DFT results

Formula  Symmetry  System  Method  Remark  Result
carbon grain boundary diffusion in fcc rhodium at the Σ9 (221)[1-10] symmetric tilt GB  -  -  RPBE  the same calculation in r2SCAN missed its lab check  activation energy including any defect formation (along [1-10]) 0.46 eV; activation energy including any defect formation (along [11-4]) 1.66 eV; activation energy in the easiest direction minus the bulk's -1.08 eV; activation energy in the easiest direction minus the bulk's, plus the segregation energy -1.57 eV
cluster of 6 In atoms on a MoS2 monolayer  -  energetically preferred flat adsorption geometry  r2SCAN+rVV10  -  shortest In-In distance within the cluster 2.98 Å; shortest distance to a surface S atom 2.71 Å; net Bader charge on the cluster 1.07 e; net Hirshfeld spin moment on the cluster 0.0 μB; adhesion energy against the free cluster frozen in this shape (positive if bound) 2.83 eV
polar orthorhombic (Pca21) Hf0.5Zr0.5O2 with Lu on 12.5% of the cation sites and compensating vacancies on 3.12% of the O sites  -  0 GPa, Hf14Zr14Lu4O62 quasirandom supercell, single configuration  DFT-PBEsol  not checked against measurements  mean optical permittivity 5.16
an adatom of O on free-standing monolayer SnS (puckered)  -  -  hybrid DFT (HSE06)  one charge is never the lowest in HSE06 (negative U); such values missed their lab check  transition level above valence band (+1/0) 0.14 eV; transition level below conduction band (+1/0) 2.09 eV; transition level relative to the vacuum level (+1/0) -5.07 eV; transition level above valence band (0/-1) 2.00 eV; transition level below conduction band (0/-1) 0.23 eV; transition level relative to the vacuum level (0/-1) -3.21 eV
isolated B⁰–Cs⁰ atom pair  -  lowest-energy state found, zero impact parameter, as a function of c.m. collision energy  scalar-relativistic MP2  not checked against measurements  distance of closest approach (at 1 eV) 2.001 Å; distance of closest approach (at 3 eV) 1.785 Å; distance of closest approach (at 10 eV) 1.481 Å; distance of closest approach (at 30 eV) 1.205 Å; distance of closest approach (at 100 eV) 0.900 Å; distance of closest approach (at 300 eV) 0.640 Å
Ru vacancy defect on the Os2Al3-type Ru2Al3(112) surface terminated by both Al and Ru atoms  -  ideal surface with the energetically preferred termination  RPBE + transition-state theory with r2SCAN vibrations  the same calculation in r2SCAN missed its lab check on pure metals' adatoms; a lower path may exist; this ideal face wouldn't be stable in equilibrium; uses lower magnetic states in which it wasn't relaxed  log10 of the defect's own diffusion coefficient in cm²/s at 300 °C (across [-110]) -30.6
the gas-phase dissociative ionization e⁻ + ZrCl2I → ZrCl2 + I⁺ + 2 e⁻  -  -  r2SCAN-D4//ωB97X-D3(BJ)  not checked against measurements; includes a large, rough spin-orbit shift  thermochemical threshold energy at 0 K 14.18 eV
Ge:Hf0.5Zr0.5O2, monoclinic P21/c, with Ge on 3.12% of cation sites and uncompensated V_O on 1.56% of O sites  -  0 GPa, Zr16Hf15GeO63 quasirandom supercell, single configuration  DFT-PBEsol  not checked against measurements  energy relative to the polar Pca21 phase -43.7 meV per formula unit
layered hexagonal (held flat) Ga0.75Sc0.25N with La on 2.08% of the cation sites  -  stress-free, one quasi-random Ga35Sc12LaN48 cell  r2SCAN+rVV10  -  volume per cation site 23.47 Å³; c/a ratio 1.336
reaction SiCl3* → SiCl2* + Cl* on Si-terminated ZrSi2(021) (axes c < a < b)  -  -  optB88-vdW//rev-vdW-DF2  the same calculation in rev-vdW-DF2 missed its lab check; the barrier may be too low, as DFT didn't follow the whole path  activation barrier from the adsorbed reactant 0.37 eV
gas-phase reaction Mg(NEtMe)2 + NH3 → Mg(NH2)(NEtMe) + HNEtMe  -  -  transition-state theory on ωB97M-V//PBE0-D3(BJ)  not checked against measurements; the saddle lies below the separated products; the reactants first form a complex; the barrier from the reactants' complex may be much higher  log10 of the rate per molecule in s⁻¹ under 100 Pa of the co-reactant (300 °C) 6.7; log10 of the rate per molecule in s⁻¹ under 100 Pa of the co-reactant (400 °C) 6.1
the gas-phase reaction Mo(NH2)6 → Mo(NH2)5 + NH2  -  -  a collision-limit estimate on CCSD(T)//PBE0-D3(BJ)  not checked against measurements  log10 of an upper bound on the high-pressure rate constant in s⁻¹ (200 °C) 3.0; log10 of an upper bound on the high-pressure rate constant in s⁻¹ (300 °C) 6.1; log10 of an upper bound on the high-pressure rate constant in s⁻¹ (400 °C) 8.2
Si(100)-(2×1), with one Cl on each dimer atom  -  band of the Si-Cl stretch of Cl bonded to Si (mixed with the motion of the slab's own bonds; the lower in wavenumber of 2 such; 7 modes per cell), 1.2 nm² cell  r2SCAN+rVV10  -  harmonic wavenumber (intensity-weighted mean) 549 cm-1
gaseous InH(OH)  -  name: hydrido(hydroxo)indium  ωB97M-V//ωB97X-D3(BJ)  -  change in the cation's energy on relaxing from the neutral's geometry -1.04 eV; change in the anion's energy on relaxing from the neutral's geometry -0.39 eV
ZB Al0.75Sc0.25N containing 16.7% lanthanum (cation basis)  -  0 GPa, Al28Sc12La8N48 quasirandom supercell, single configuration  r2SCAN+rVV10  the same calculation in HSE06 missed its lab check  calculated band gap (counting any defect levels) 2.51 eV
Ge  Fd-3m, no. 227  Pb_Ge at the (111) CTB, q = 0, with respect to the same defect in the bulk  PBEsol on rescaled r2SCAN geometries (VASP)  not checked against measurements  site energy (1.2 Å from the fault's middle, in hexagonal stacking) -0.042 eV; site energy (2.1 Å from the fault's middle, in cubic stacking) -0.006 eV
Si0.5Ge0.5(100), with OH on each dimer's Si and H on its Ge, on alternate sides of the row  -  reaction OH* + aniline → NHPh* + H2O, 1.22 nm² cell  r2SCAN+rVV10  not checked against measurements; one random arrangement of the alloy  reaction energy (from the separated reactants to the adsorbed products) -0.50 eV; reaction energy (from the separated reactants to the separated products) 0.16 eV; desorption energy of the gaseous product 0.66 eV
reaction TiBr4* + SiH3* → TiBr3* + SiH3Br* on Si-terminated TiSi(210) (axes b < c < a)  -  -  harmonic transition-state theory on rev-vdW-DF2  this method missed its lab check on barriers; a lower minimum lies just before the saddle  log10 of the forward rate constant in s⁻¹ (200 °C, per site at unit coverages) 4.7; log10 of the forward rate constant in s⁻¹ (300 °C, per site at unit coverages) 6.2; log10 of the forward rate constant in s⁻¹ (400 °C, per site at unit coverages) 7.2
the transition state of the gas-phase ligand exchange TiF4 + Al(CH3)3 → Ti(CH3)F3 + Al(CH3)2F  -  singlet path, step 2 of 2  ωB97X-D3(BJ)  -  Al-F distance (bond that the reaction forms) 1.71 Å; Al-F Mayer bond order (bond that the reaction forms) 0.81
c-BP  -  Ti-on-B substitution (Ti_B), chemical potentials referenced to the elemental phases  r2SCAN with HSE06 band edges  not converged with the cell's size; not checked against measurements  formation energy with Fermi level in mid gap 3.72 eV; most stable charge with Fermi level in mid gap 1 e
clean Mo(110)  -  full inhibitor layer of trichloro(propyl)silane (bound by Si(nPr)Cl3 → SiC3H7* + 3 Cl*), 2.0 molecules per nm² in a 1.54 nm² surface cell  r2SCAN+rVV10  the first product reacted further  work function 3.98 eV
wurtzite GaN  P63mc, no. 186  Zn-on-Ga substitution (Zn_Ga), M_tot = 1 μ_B at q = 0, M_tot = 0 μ_B at q = -1  DD-r2SCAN  such values missed their lab check  effective phonon energy (charge 0, along the 0/-1 configuration coordinate) 25 meV; relaxation energy (charge -1, from the geometry of charge 0) 0.63 eV; Huang Rhys factor (charge -1, from the geometry of charge 0) 14; effective phonon energy (charge -1, along the 0/-1 configuration coordinate) 39 meV; emission width at 0 K (electron capture at charge 0) 0.44 eV
FeAl  Pm-3m  slip by [001] on (110)  LDA on r2SCAN geometries  not checked against measurements  unstable stacking fault energy (relaxed only along the normal) 1638 mJ/m²
Ru(0001)-(1×1)-H with H in all fcc hollows  -  N atom (in C10H31N5Ta, which has no bond to the surface; bonded to H, 2 C and Ta) of reacted Ta(NMe2)5 (turned into C10H31N5Ta (with H from the slab, with no bond to the surface)), adsorbed at a surface density of 0.99 × 10¹⁴ per cm²  r2SCAN ΔSCF on r2SCAN+rVV10 geometries  its lab check passed, but had no case like this; other products may be lower; the hole is probably overscreened in this small cell; a charge-transfer final state, so the main line may lie higher  core-level N 1s binding energy (from the Fermi level, calibrated to one measured line) 400.79 eV